crystal, case, method, remark, result
"initially bare Mo(110), after adsorbing 7.2 Cl per nm²", 0.84 nm² cell, r²SCAN+rVV10, -, "q_Cl from Bader charge analysis, averaged over added Cl with 3 Mo in the first coordination shell -0.62 e; d(Cl-Mo), mean for added Cl bonded to 3 Mo 2.560 Å"
"initially bare Ge(100), with buckled dimers (p(2×2)), after adsorbing 4.7 Cl per nm²", 1.28 nm² cell, r²SCAN+rVV10, -, "q_Cl from Bader charge analysis, averaged over added Cl with 1 Ge in the first coordination shell -0.52 e; d(Cl-Ge), mean for added Cl bonded to 1 Ge 2.159 Å"
initially clean (100) surface of MgO after 5.7 O per nm² have each been replaced by 2 Br, cell area 1.41 nm², r²SCAN+rVV10, "a rebuilt layer, which a real surface needn't reach", "q_Br from Bader charge analysis, averaged over added Br with 2 Mg in the first coordination shell -0.84 e; d(Br-Mg), mean for added Br bonded to 2 Mg 2.575 Å"
"amorphous InGaZnO₄ with OH (rearranged, 0.9 HCl adsorbed per nm²)", cell area 1.16 nm², r²SCAN+rVV10, "a rebuilt layer, which a real surface needn't reach; one patch of a glass that a learned potential made", "q_Cl from Bader charge analysis, averaged over added Cl with 1 In in the first coordination shell -0.66 e; d(Cl-In), mean for added Cl bonded to 1 In 2.407 Å"
"originally adsorbate-free bixbyite Y₂O₃(111) following oxygen-to-chlorine exchange (3.1 O removed per nm², 2 Cl added per O removed)", cell area 1.94 nm², r²SCAN+rVV10, "a rebuilt layer, which a real surface needn't reach", "q_Cl from Bader charge analysis, averaged over added Cl with 3 Y in the first coordination shell -0.77 e; d(Cl-Y), mean for added Cl bonded to 3 Y 2.801 Å"
(101̄0)-oriented β-Si₃N₄ with HF adsorbed on its bare surface to an areal density of 1.5 nm⁻², cell area 1.32 nm², r²SCAN+rVV10, "a rebuilt layer, which a real surface needn't reach", "q_F from Bader charge analysis, averaged over added F with 1 Si in the first coordination shell -0.87 e; d(F-Si), mean for added F bonded to 1 Si 1.582 Å"
"initially bare wurtzite ZnO(10-10), after replacing 8.9 O per nm² by 2 F each", 1.34 nm² cell, r²SCAN+rVV10, -, "Bader charge averaged over added fluorine atoms that each bind 4 Zn and sit over 0.6 Å below one or more of those -0.79 e; avg. F-Zn bond length (added F bonded to 4 Zn, ≥1 of them over 0.6 Å above it) 2.187 Å"
"AlN(10-10), with one F on each top Al and one H on each top N, after adsorbing 2.2 HF per nm²", cell area 0.93 nm², r²SCAN+rVV10, "a rebuilt layer, which a real surface needn't reach", "q_F from Bader charge analysis, averaged over added F with 2 Al in the first coordination shell -0.94 e; d(F-Al), mean for added F bonded to 2 Al 1.810 Å"
"initially bare Cu(111), after adsorbing 13.7 I per nm²", 0.66 nm² cell, r²SCAN+rVV10, "a rebuilt layer, which a real surface needn't reach; r2SCAN+rVV10's magnetism here may be an artefact", "q_I from Bader charge analysis, averaged over added I with 2 Cu in the first coordination shell -0.32 e; d(I-Cu), mean for added I bonded to 2 Cu 2.525 Å"
"initially bare W(110), after adsorbing 3.5 Cl per nm²", 0.85 nm² cell, r²SCAN+rVV10, -, "q_Cl from Bader charge analysis, averaged over added Cl with 3 W in the first coordination shell -0.64 e; d(Cl-W), mean for added Cl bonded to 3 W 2.552 Å"
"hydroxylated rutile SnO2(110), with 4.7 terminal OH and 4.7 bridging OH per nm², after replacing 9.3 OH per nm² by Cl", cell area 1.29 nm², r²SCAN+rVV10, sensitive to the slab's thickness, "q_Cl from Bader charge analysis, averaged over added Cl with 1 Sn in the first coordination shell -0.57 e; d(Cl-Sn), mean for added Cl bonded to 1 Sn 2.330 Å"
"H-passivated Si(110) slab, one H per top Si atom, with 3.2 HF per square nanometre adsorbed on it", cell area 1.25 nm², r²SCAN+rVV10, "a rebuilt layer, which a real surface needn't reach", "q_H from Bader charge analysis, averaged over added H with 1 Si in the first coordination shell -0.67 e; d(H-Si), mean for added H bonded to 1 Si 1.482 Å"
"originally adsorbate-free amorphous HfO₂ following oxygen-to-chlorine exchange (0.8 O removed per nm², 2 Cl added per O removed)", cell area 1.20 nm², r²SCAN+rVV10, one patch of a glass that a learned potential made, "q_Cl from Bader charge analysis, averaged over added Cl with 2 Hf in the first coordination shell -0.69 e; d(Cl-Hf), mean for added Cl bonded to 2 Hf 2.599 Å"
"Si0.5Ge0.5(100), with OH on each dimer's Si and H on its Ge, on alternate sides of the row, after replacing 0.8 OH per nm² by F", cell area 1.23 nm², r²SCAN+rVV10, one random arrangement of the alloy, "q_F from Bader charge analysis, averaged over added F with 1 Si in the first coordination shell -0.89 e; d(F-Si), mean for added F bonded to 1 Si 1.614 Å"
"bare TaN(100) in the cubic structure following fluorine adsorption, 1.3 × 10¹⁴ cm⁻² F added", cell area 0.77 nm², r²SCAN+rVV10, the starting surface has a lower form, "q_F from Bader charge analysis, averaged over added F with 1 Ta in the first coordination shell -0.72 e; d(F-Ta), mean for added F bonded to 1 Ta 1.925 Å"
"α-quartz SiO2(0001) with 9.7 geminal silanols per nm², after adsorbing 0.7 HCl per nm²", 1.44 nm² cell, r²SCAN+rVV10, -, "q_Cl from Bader charge analysis, averaged over added Cl with 1 H in the first coordination shell -0.44 e; d(Cl-H), mean for added Cl bonded to 1 H 1.333 Å"